Computed values

1. Fe8Co4SiGe3 (P-43m): DFT-PBEsol elastic constant C44 143.0 GPa, largest single-site spin moment (m_max) 2.706 μB, isotropic Poisson ratio (VRH) 0.326, polycrystalline longitudinal sound velocity 6.358 km s⁻¹, polycrystalline transverse sound velocity 3.228 km s⁻¹, θD^el 484.0 K